cubic Ge (110) covered by orthorhombic KNbO3 (010)
functional: r2SCAN+rVV10
interfacial work of separation: 0.995 J/m2
d_min (film–substrate): 1.90 Å
interface dipole Δ: -0.797 eV

tetragonal ZnGeP2 (110) covered by hexagonal Ti (0001)
functional: r2SCAN+rVV10
remark: this method failed a lab check: work of separation
interfacial work of separation: 3.38 J/m2

cubic FeS2 (100) covered by TiO2 (112) (I4_1/amd)
functional: r2SCAN+rVV10
interfacial work of separation: 1.79 J/m2
d_min (film–substrate): 1.98 Å
interface dipole Δ: 0.380 eV

cubic Fe (110) covered by cubic Ta (110), fit 3
functional: r2SCAN+rVV10
interfacial work of separation: 5.07 J/m2
d_min (film–substrate): 2.44 Å
contact potential difference Φ(Ta) − Φ(Fe): -0.0577 eV

trigonal MgBe2N2 (0001) covered by hexagonal LiNbO2 (0001)
functional: r2SCAN+rVV10
interfacial work of separation: 1.13 J/m2
d_min (film–substrate): 1.92 Å
interface dipole Δ: -2.79 eV

P63/mmc C(0001) on R-3 Y6WO12(10-11)
functional: r2SCAN+rVV10
remark: this method failed a lab check: work of separation
interfacial work of separation: 0.380 J/m2

rhombohedral Sb2TeSe2 (0001) covered by tetragonal TiAl3 (101)
functional: r2SCAN+rVV10
remark: this method failed a lab check: work of separation
interfacial work of separation: 1.63 J/m2

P63/mmc AuSn(0001) on Fm-3m SrO(100)
functional: r2SCAN+rVV10
remark: this method failed a lab check: work of separation
interfacial work of separation: 0.903 J/m2